compound & system & functional & remark & result \\
\hline
interstitial B at the coincidence interface of tetragonal MoSi2(110) with two sheets of graphene & one solute atom per 0.71 nm², matched at 4:13 surface cells, rotated by 13.9°, graphene strained by 2.1% and 1.8% & RPBE+D4 & not checked against measurements; an idealized interface, with no sites tried inside the graphene & segregation energy of the most favorable segregation site, with respect to an interstitial site in bulk MoSi₂ (negative for binding) -1.68 eV \\
[CoF₄(H₂O)₂]⁻ + F⁻ = [CoF₅(H₂O)]²⁻ + H₂O (aqueous) & - & LC-ωPBE-D3(BJ)/SMD//B3LYP-D4 with no outer waters & the same calculation in ωB97M-V/SMD missed its lab check; the method's mean absolute error on like measurements is 8.8 log units; a species may have a lower form & log10 of the stability constant at 25 °C 7.4 \\
an O vacancy with added H near the interface of amorphous HfO2 on amorphous InGaZnO4 & 2.4 Å into the amorphous InGaZnO4 from interface 1 & HSE06 & one site in one model; includes a wider rearrangement of the stack; a lower structure may be missing; the passivant doesn't stay bonded at the defect; its depth differs with its charge; not checked against measurements & binding energy with respect to atomic H (positive = exothermic binding) at E_F = E_V of amorphous InGaZnO₄ 5.80 eV; binding energy E_b referenced to an isolated H atom, positive for a bound state, for the Fermi level at the middle of the amorphous InGaZnO₄ band gap 4.48 eV; H binding energy with E_F at the conduction band edge of a-InGaZnO₄ (free-atom reference, positive = bound) 3.17 eV \\
P21/c monoclinic phase of HfO₂ with Y dopants at 6.25% of cation sites and charge-neutralizing O vacancies at 1.56% of sites & lattice-matched to the polar phase's (001) plane under 0% biaxial strain, own minimum-energy orientation, cation disorder from a single Hf₃₀Y₂O₆₃ SQS & GGA-PBEsol & not checked against measurements & shortest cell edge in the pseudocubic setting 5.033 Å; b_pc (a_pc ≤ b_pc ≤ c_pc) 5.241 Å; longest cell edge in the pseudocubic setting 5.277 Å \\